Calculated properties

A Ga atom (neighbours O at 1.82, 1.86 and 1.88 Å; H at 1.61 Å; nearest metal Ga at 3.14 Å; 1.61 Å from the defect) at an O vacancy holding one H (charge +1; as H on metal; the missing O was bonded to 2 In and 1 Ga; nearest metals Ga at 1.9 Å, In at 2.3 Å, In at 2.6 Å, In at 3.2 Å and In at 3.4 Å) in amorphous oxide of In and Ga in the atomic ratio 2:1 was studied in r2SCAN ΔSCF (remark: not checked against measurements; a learned potential made the glass; without the cell's charged background, about 0.2 eV higher per unit of positive charge), where its Ga 2p core-level shift (CLS) from the mean Ga binding energy in the pristine film equals 0.31 eV.
Within r2SCAN ΔSCF, a Ga atom (neighbours O at 1.75, 1.81, 1.96 and 2.07 Å; nearest metal Ga at 3.02 Å; 2.22 Å from the defect) at an O vacancy (charge +2; the missing O was bonded to 2 Ga and 2 Zn; nearest metals Ga at 2.2 Å, Ga at 2.4 Å, Zn at 2.5 Å, Zn at 2.8 Å and Ga at 3.4 Å) in amorphous oxide of Ga and Zn in the atomic ratio 5:1 (remark: not checked against measurements; a learned potential made the glass; without the cell's charged background, about 0.2 eV higher per unit of positive charge) is found to have a Ga 2p core-level shift (CLS) from the mean Ga binding energy in the pristine film of 0.80 eV.
The nearest metal to an H on metal at an O vacancy holding one H (charge -1; with two electrons trapped on metals) in non-crystalline In–Ga–Zn oxide with [In]:[Ga]:[Zn] = 2:1:2 was studied in r2SCAN ΔSCF (remark: not checked against measurements; a learned potential made the glass; without the cell's charged background, about 0.2 eV higher per unit of positive charge; most sites may ionize in a larger cell; some sites include a lasting rearrangement of the glass; most sites are probably less stable than at charge +1), where its Ga 2p core-level shift (CLS) averaged over 7 Ga sites and referenced to the mean Ga binding energy in the defect-free film equals 0.02 eV, its Ga 2p binding energy minus its mean value in the defect-free film (minimum over 7 Ga sites) equals -0.28 eV, its shift in Ga 2p core-electron binding energy (ΔCEBE) from the Ga average of the film without defects, maximum of 7 gallium sites equals 0.23 eV, its Ga 2p core-level binding energy shift relative to the Ga average in the defect-free film, averaged over the 4 sites bonded to 3 O and 1 H equals 0.04 eV and its Ga 2p core-level binding energy shift relative to the Ga average in the defect-free film, averaged over the 3 sites bonded to 4 O and 1 H equals -0.01 eV.
Within r2SCAN ΔSCF, a Ga atom (neighbours O at 1.81, 1.84, 1.86 and 1.90 Å; nearest metal Ga at 2.70 Å; 3.43 Å from the defect) at an O vacancy (charge +2; the missing O was bonded to 1 In and 2 Ga; nearest metals Ga at 2.1 Å, In at 2.1 Å, Ga at 2.2 Å, Ga at 2.6 Å and Ga at 3.4 Å) in amorphous In-Ga oxide (In:Ga = 1:2) (remark: not checked against measurements; a learned potential made the glass; without the cell's charged background, about 0.2 eV higher per unit of positive charge) is found to have a Ga 2p core-level shift (CLS) from the mean Ga binding energy in the pristine film of 0.41 eV.
A Ga atom (with a share of the trapped electrons; neighbours O at 1.93, 1.97, 2.04 and 2.25 Å; nearest metal Ga at 2.38 Å; 4.48 Å from the defect) at interstitial H (charge -1; as a hydroxyl; nearest metals Ga at 2.1 Å, Ga at 2.3 Å, In at 2.4 Å, Zn at 2.7 Å and Zn at 3.2 Å) in amorphous In-Ga-Zn oxide (In:Ga:Zn = 2:3:1) was studied in r2SCAN ΔSCF (remark: not checked against measurements; a learned potential made the glass; the structure isn't a minimum in HSE06; metals trap two of the electrons, and in HSE06 such forms are almost never as stable as charge +1; without the cell's charged background, about 0.2 eV higher per unit of positive charge), where its Ga 2p core-level shift (CLS) from the mean Ga binding energy in the pristine film equals -0.57 eV.
As on N's site next to Cd on Ga's site in wurtzite GaN (P63mc) (charge +1, atom: Ga with 3 N at 1.91 to 1.95 Å and 1 As at 2.30 Å, 2.3 Å from the defect) was studied in PBEsol ΔSCF on r2SCAN geometries (remark: such values missed their lab check, which had only other elements; less sure, as charge may have moved towards the hole), where its Ga 2p core-electron binding energy shift (ΔCEBE) relative to the pristine lattice equals 0.43 eV.
Within r2SCAN ΔSCF, a Ga atom (with a share of the trapped electrons; neighbours O at 1.88, 1.90 and 1.93 Å; nearest metal Zn at 2.41 Å; 2.97 Å from the defect) at interstitial H (charge -1; as a hydroxyl; nearest metals Ga at 2.3 Å, In at 2.6 Å, In at 2.8 Å, In at 2.8 Å and Ga at 3.0 Å) in non-crystalline In–Ga–Zn oxide with [In]:[Ga]:[Zn] = 3:1:2 (remark: not checked against measurements; a learned potential made the glass; it may ionize in a larger cell; metals trap two of the electrons, and in HSE06 such forms are almost never as stable as charge +1; without the cell's charged background, about 0.2 eV higher per unit of positive charge) is found to have a Ga 2p core-level shift (CLS) from the mean Ga binding energy in the pristine film of -0.76 eV.
Within LAK ΔSCF on r2SCAN geometries, a Ga atom (with a share of the trapped electrons; neighbours O at 1.89, 1.89 and 1.94 Å; nearest metal Ga at 2.43 Å; 1.22 Å from the defect) at an O vacancy holding one H (charge -1; as H on metal; the missing O was bonded to 3 Ga; nearest metals Ga at 1.2 Å, Ga at 1.8 Å, Ga at 2.8 Å, Ga at 2.9 Å and Zn at 3.5 Å) in amorphous oxide of Ga and Zn in the atomic ratio 2:1 (remark: not checked against measurements; a learned potential made the glass; metals trap two of the electrons; without the cell's charged background, about 0.2 eV higher per unit of positive charge) is found to have a Ga 2p core-level shift (CLS) from the mean Ga binding energy in the pristine film of -0.48 eV.
Within HSE06 ΔSCF on r2SCAN geometries, a metal with a share of the trapped electrons at an O vacancy holding one H (charge -1; with two electrons trapped on metals) in non-crystalline In–Ga–Zn oxide with [In]:[Ga]:[Zn] = 1:4:1 (remark: not checked against measurements; a learned potential made the glass; without the cell's charged background, about 0.2 eV higher per unit of positive charge; some sites may ionize in a larger cell; some sites include a lasting rearrangement of the glass; most sites are probably less stable than at charge +1) is found to have a Ga 2p core-level shift (CLS) averaged over 31 Ga sites and referenced to the mean Ga binding energy in the defect-free film of -0.64 eV, a Ga 2p binding energy minus its mean value in the defect-free film (minimum over 31 Ga sites) of -1.47 eV, a shift in Ga 2p core-electron binding energy (ΔCEBE) from the Ga average of the film without defects, maximum of 31 gallium sites of 0.20 eV, an average Ga 2p binding energy shift of the 23 Ga atoms coordinated by 3 O, with respect to the Ga average in the defect-free film of -0.64 eV, an average Ga 2p binding energy shift of the 4 Ga atoms coordinated by 4 O, with respect to the Ga average in the defect-free film of -0.59 eV and an In 3d core-level shift (CLS) averaged over 11 In sites and referenced to the mean In binding energy in the defect-free film of -0.66 eV.
Within r2SCAN ΔSCF, a Ga atom (neighbours O at 1.83, 1.87, 1.88 and 2.03 Å; nearest metal Zn at 2.89 Å; 2.4 Å from the defect) at interstitial H (charge +1; as a hydroxyl; nearest metals Ga at 2.4 Å, Ga at 2.4 Å, Zn at 2.5 Å, Zn at 2.6 Å and Zn at 2.9 Å) in amorphous oxide of Ga and Zn in the atomic ratio 1:1 (remark: not checked against measurements; a learned potential made the glass; without the cell's charged background, about 0.2 eV higher per unit of positive charge) is found to have a Ga 2p core-level shift (CLS) from the mean Ga binding energy in the pristine film of 0.62 eV.
A Ga atom (with a share of the trapped electrons; neighbours O at 1.91, 1.94 and 1.95 Å; nearest metal Zn at 2.42 Å; 1.6 Å from the defect) at an O vacancy with one H 2.8 Å away (charge -1; as H on metal; the missing O was bonded to 1 Ga and 2 Zn; the metals nearest to the vacant site are Zn at 1.5 Å, Ga at 1.6 Å, Zn at 1.9 Å, Zn at 3.2 Å and Zn at 3.5 Å) in amorphous oxide of Ga and Zn in the atomic ratio 1:5 was studied in r2SCAN ΔSCF (remark: not checked against measurements; a learned potential made the glass; metals trap two of the electrons, and in HSE06 such forms are almost never as stable as charge +1; without the cell's charged background, about 0.2 eV higher per unit of positive charge), where its Ga 2p core-level shift (CLS) from the mean Ga binding energy in the pristine film equals -0.29 eV.
A Ga atom (bonded to 3 O at 1.85 to 1.97 Å and 1 Zn at 2.48 Å; 1.4 Å from the defect's centre; 1.1 Å into the amorphous In3GaZn2O8 from the interface) at an O vacancy (charge 0; 0.5 Å into the amorphous In3GaZn2O8 from the interface) in a stack of a-HfO2 on a-In3GaZn2O8 was studied in r2SCAN ΔSCF on HSE06 geometries (remark: atoms' shifts narrowly missed their lab check; one small model of the interface), where its gallium 2p binding energy minus its average over the interior of the amorphous In3GaZn2O8 lacking the defect equals -0.28 eV.
Si on Ga's site next to Te on P's site in zinc-blende GaP (F-43m) (charge 0, atom: Ga with 3 P at 2.33 to 2.35 Å and 1 Te at 2.61 Å, 2.6 Å from the defect) was studied in PBEsol ΔSCF on r2SCAN geometries (remark: such values missed their lab check, which had only other elements; one k-point can split like atoms by about 0.3 eV), where its Ga 2p core-electron binding energy shift (ΔCEBE) relative to the pristine lattice equals 0.09 eV.
Within HSE06 ΔSCF on r2SCAN geometries, a Ga atom (neighbours O at 1.79, 1.83 and 1.90 Å; H at 1.68 Å; nearest metal Ga at 2.89 Å; 1.68 Å from the defect) at an O vacancy holding one H (charge +1; as H on metal; the missing O was bonded to 2 In and 2 Ga; nearest metals Ga at 1.8 Å, Ga at 2.1 Å, In at 2.5 Å, In at 2.6 Å and In at 3.6 Å) in amorphous In-Ga-Zn oxide (In:Ga:Zn = 3:2:1) (remark: not checked against measurements; a learned potential made the glass; without the cell's charged background, about 0.2 eV higher per unit of positive charge) is found to have a Ga 2p core-level shift (CLS) from the mean Ga binding energy in the pristine film of 0.42 eV.
Within HSE06 ΔSCF, a Ga atom (bonded to 2 O at 1.78 to 2.04 Å and 2 N at 1.91 to 1.92 Å; 2.0 Å from the defect's centre; 0.7 Å into the GaN from the interface at the Ga face (0001) of GaN) at an N vacancy (charge 0; spin moment 1 μB; 1.3 Å into the GaN from the interface at the Ga face (0001) of GaN) in a stack of GaN capped with SiO2 on its polar surfaces (remark: atoms' shifts narrowly missed their lab check; one small model of the interface; the mean of any spin-split line; atoms move off their sites) is found to have a Ga 2p core-level shift (CLS) from the mean binding energy inside the GaN in the absence of the defect of 0.20 eV.
A Ga atom (with a share of the trapped electrons; neighbours O at 1.87, 1.91 and 1.91 Å; nearest metal In at 2.63 Å; 4.28 Å from the defect) at interstitial H (charge -1; as a hydroxyl; nearest metals Ga at 2.4 Å, In at 2.6 Å, Ga at 2.6 Å, Ga at 2.9 Å and In at 3.2 Å) in amorphous oxide of In and Ga in the atomic ratio 1:5 was studied in LAK ΔSCF on r2SCAN geometries (remark: not checked against measurements; a learned potential made the glass; metals trap two of the electrons, and in HSE06 such forms are almost never as stable as charge +1; includes a lasting rearrangement of the glass; without the cell's charged background, about 0.2 eV higher per unit of positive charge), where its Ga 2p core-level shift (CLS) from the mean Ga binding energy in the pristine film equals -0.55 eV.
Within r2SCAN ΔSCF on HSE06 geometries, a Ga atom (bonded to 4 O at 1.79 to 1.92 Å; 2.7 Å from the defect's centre; 6.8 Å into the amorphous InGaZnO4 from the interface) at an O vacancy (charge +2; 6.3 Å into the amorphous InGaZnO4 from the interface) in a stack of a-HfO2 on a-InGaZnO4 (remark: atoms' shifts narrowly missed their lab check; one small model of the interface; includes a wider rearrangement of the stack; atoms move off their sites) is found to have a XPS binding-energy shift of Ga 2p from the same atom's defect-free value of 0.32 eV.
A Ga atom (with a share of the trapped electrons; neighbours O at 1.87, 1.96 and 1.98 Å; nearest metal Ga at 2.68 Å; 1.61 Å from the defect) at an O vacancy (charge 0; the missing O was bonded to 3 Ga; nearest metals Ga at 1.6 Å, Ga at 1.8 Å, Ga at 2.1 Å, Ga at 3.1 Å and Ga at 3.3 Å) in amorphous Ga2O3 was studied in r2SCAN ΔSCF (remark: not checked against measurements; a learned potential made the glass), where its Ga 2p core-level shift (CLS) from the mean Ga binding energy in the pristine film equals -0.88 eV.
Within PBEsol ΔSCF on r2SCAN geometries, a Ga_Zr-Ti_Zr pair in monoclinic zirconia (charge -1, atom: Ga with 6 O at 1.93 to 2.47 Å, part of the defect) (remark: such values missed their lab check, which had only other elements) is found to have a Ga 2p XPS chemical shift vs. Ga on the Zr site (q = -1) of 0.03 eV.
A Ga atom (with a share of the trapped electrons; neighbours O at 1.86, 1.88 and 2.00 Å; nearest metal Zn at 2.44 Å; 4.07 Å from the defect) at interstitial H (charge -1; as a hydroxyl; nearest metals Zn at 2.4 Å, In at 2.7 Å, In at 3.1 Å, Ga at 3.1 Å and Ga at 3.2 Å) in amorphous In-Ga-Zn oxide (In:Ga:Zn = 4:1:1) was studied in LAK ΔSCF on r2SCAN geometries (remark: not checked against measurements; a learned potential made the glass; it may ionize in a larger cell; metals trap two of the electrons, and in HSE06 such forms are almost never as stable as charge +1; includes a lasting rearrangement of the glass; without the cell's charged background, about 0.2 eV higher per unit of positive charge), where its Ga 2p core-level shift (CLS) from the mean Ga binding energy in the pristine film equals -0.93 eV.
A Ga atom (bonded to 3 N at 1.92 to 1.95 Å and 1 O at 1.97 Å; 4.0 Å from the defect's centre; 0.9 Å into the GaN from the interface at the Ga face (0001) of GaN) at an O vacancy (charge +2; 2.5 Å into the amorphous HfO2 from the interface at the Ga face (0001) of GaN) in a stack of HfO2-on-GaN heterostructure with (0001) substrate orientation was studied in HSE06 ΔSCF (remark: atoms' shifts narrowly missed their lab check; one small model of the interface), where its Ga 2p core-level shift (CLS) from the mean binding energy inside the GaN in the absence of the defect equals 0.73 eV.
The nearest metal to an H on metal at an O vacancy holding one H (charge +1) in non-crystalline In–Ga–Zn oxide with [In]:[Ga]:[Zn] = 1:3:6 was studied in r2SCAN ΔSCF (remark: not checked against measurements; a learned potential made the glass; without the cell's charged background, about 0.2 eV higher per unit of positive charge; some sites include a lasting rearrangement of the glass), where its Ga 2p core-level shift (CLS) averaged over 13 Ga sites and referenced to the mean Ga binding energy in the defect-free film equals 0.18 eV, its Ga 2p binding energy minus its mean value in the defect-free film (minimum over 13 Ga sites) equals -0.19 eV, its shift in Ga 2p core-electron binding energy (ΔCEBE) from the Ga average of the film without defects, maximum of 13 gallium sites equals 0.54 eV, its Zn 2p core-level shift (CLS) averaged over 9 Zn sites and referenced to the mean Zn binding energy in the defect-free film equals 0.45 eV, its Zn 2p binding energy minus its mean value in the defect-free film (minimum over 9 Zn sites) equals 0.14 eV and its shift in Zn 2p core-electron binding energy (ΔCEBE) from the Zn average of the film without defects, maximum of 9 zinc sites equals 0.70 eV.
A Ga atom (bonded to 4 O at 1.84 to 1.97 Å; 2.0 Å from the defect's centre; 2.4 Å into the amorphous InGaZnO4 from the interface) at an O vacancy (charge +2; 2.2 Å into the amorphous InGaZnO4 from the interface) in a stack of a-SiO2 on a-InGaZnO4 was studied in PBEsol ΔSCF on HSE06 geometries (remark: atoms' shifts narrowly missed their lab check; one small model of the interface; includes a wider rearrangement of the stack; an unsure alignment; the defect has rebonded away from its first site), where its gallium 2p binding energy minus its average over the interior of the amorphous InGaZnO4 lacking the defect equals 0.22 eV, its Ga 2p binding energy shift due to initial-state effects, relative to the line averaged over the interior of the amorphous InGaZnO4 before the defect is introduced equals 0.26 eV and its core-hole relaxation contribution to the Ga 2p chemical shift vs. the defect-free a-InGaZnO4 interior average equals -0.04 eV.
A Ga atom (bonded to 1 H at 1.72 Å, 2 O at 1.95 to 2.03 Å and 2 Sb at 2.72 Å; 0.9 Å into the GaSb from the interface) in a stack of Ga-terminated GaSb(001) capped with Al2O3 was studied in r2SCAN ΔSCF on HSE06 geometries (remark: atoms' shifts narrowly missed their lab check; one small model of the interface), where its ΔE_B(Ga 2p) referenced to the average line position inside the GaSb equals 0.25 eV.